crystal  space group  system  functional  remark  result
ZnCa₂NSb  P2₁/m  -  HSE06  -  V/N 22.1 Å^3/atom
ordered Si₀.₅Ge₀.₅  P-6m2  +1.5% biaxial strain in the (10-10) plane  PBEsol  doubtful: the gap is so narrow that the bands may be inverted  directionally averaged hole effective mass (harmonic mean) 0.150 m₀
ordered Mg₀.₂₅Cd₀.₇₅Te  Pc  -  HSE06  -  volumetric mass density 5.186 g cm⁻³; mean NN distance 2.818 Å; lattice constant a 8.005 Å; unit cell dimension b 9.240 Å; c lattice constant 8.010 Å; conventional unit cell angle β 109.5 °
PtZrGe  Pnma  -0.5% biaxial strain in the (001) plane  LAK  -  near-Fermi-level density of states (DOS, window half-width ≈ 0.4 eV) 0.226 states/eV per atom
NbS2  P63/mmc  -2% uniaxial strain along [11-20]  GFN1-xTB (tight binding)  doubtful: it relaxed to a cell whose proportions differ from the given one's by over 8%  V/N 15.3 Å^3/atom
HfZr2Mg3  I4/mmm  -  PET-OMAD-S (machine-learned potential)  -  E_f 0.15 eV/atom
Zn₂CuV  P4/mmm  -  PBEsol+SOC  not the ground state  total magnetic moment per atom 0.26 μ_B/atom
CuAgB2Se4  I-4  +1.5% biaxial strain in the (001) plane  r²SCAN+rVV10  -  calculated band gap 1.91 eV
tristrontium tungstate  C2/m  -  r2SCAN  -  strong-absorption onset (α = 10 μm⁻¹) 4.012 eV; reflectance (589 nm) 13.38 %; 589 nm refractive index 2.154; k at 589 nm 0.000; 193 nm refractive index 1.579; k at 193 nm 0.612
Nb3Ru5Cu4  Pmmm  -  PBEsol  -  incompressibility 243 GPa
CdTaI₄  C2/m  -  vdW-DF-C09  doubtful: the cells may be in different spin or electronic states, so their differences needn't come from the stated change  E_f -0.63 eV/atom
InScCS  P2/m  +1.5% uniaxial strain along [001], other dimensions held  OFR2  -  near-Fermi-level density of states (DOS, window half-width ≈ 0.2 eV) 0.150 states/eV per atom
MnFe8Ru3Pd4  P4mm  -  PBEsol  doubtful  incompressibility 193 GPa
Li2SrSe2  P-3m1  -  PBEsol  -  E_f -1.58 eV/atom
AlTi₄C₂S  P-6m2  -  PBEsol  -  V/N 12.9 Å^3/atom
NaClF₆  R-3  -  DD-r²SCANH  -  strong-absorption onset (α = 10 μm⁻¹) 6.223 eV; reflectance (589 nm) 7.195 %; 589 nm refractive index 1.733; k at 589 nm 0.000; 193 nm refractive index 3.105; k at 193 nm 0.693